{"formula": "Re at the Σ3 (111)[1-10] symmetric tilt grain boundary in bcc Mo", "case": "substituting on the most open Mo site, one solute atom per 0.69 nm²", "xc": "r²SCAN", "remark": "this method missed its lab check", "segregation energy from a substitutional site in bulk Mo (negative if bound) [eV]": -0.14}
{"formula": "In at the coincidence interface of Mo(001) with TiN(001)", "case": "one solute atom per 0.79 nm², matched at 8:9 surface cells, rotated by 45°, TiN strained by -0.7% and -0.7%", "xc": "RPBE", "remark": "not checked against measurements; an idealized interface, with no sites tried inside the TiN", "segregation energy from a substitutional site in bulk Mo (negative if bound) (most stable site) [eV]": -1.25}
{"formula": "silver at the coincidence-lattice interface of molybdenum (110) with the aluminum-terminated (0001) face of α-phase Al₂O₃", "case": "A = 0.77 nm² per solute, coincidence lattice of 11:4 surface meshes, azimuthal rotation 7.1°, Al₂O₃ strained by 2.4% and -3.9%", "xc": "r²SCAN", "remark": "not checked against measurements; an idealized interface, with no sites tried inside the Al2O3; the cell's two interfaces act on each other across the thin layer", "segregation energy from a substitutional site in bulk Mo (negative if bound) (most stable site) [eV]": -1.37}